Task: estimate the LAK result for a neutral potassium interstitial (K_i) in orthorhombic KNaTe in Pnma, orthorhombic (24-atom supercell, referenced to the pure elements) (remark: doubtful: it includes the strain energy of another functional's geometry).
Answer: defect formation enthalpy ΔHf 2.44 eV

Q: What does SevenNet-l3i5 (machine-learned potential) give for a neutral vacant tantalum site (Vac_Ta) in trigonal TaWS2Se2 in P3m1, trigonal (24-atom supercell, referenced to the pure elements) (remark: doubtful: it includes the strain energy of another functional's geometry)?
A: The defect formation enthalpy ΔHf is 4.34 eV.

Task: estimate the GGA-PBE result for a neutral vacant nitrogen site (Vac_N) in rocksalt ScN in Fm-3m, cubic (32-atom supercell, Sc-rich conditions).
Answer: defect formation enthalpy ΔHf -0.54 eV

Q: What does AM05 give for a neutral nitrogen interstitial (N_i) in trigonal GaAlN2 in P3m1, trigonal (48-atom supercell, referenced to the pure elements) (remark: doubtful: it includes the strain energy of another functional's geometry)?
A: The defect formation enthalpy ΔHf is 4.58 eV.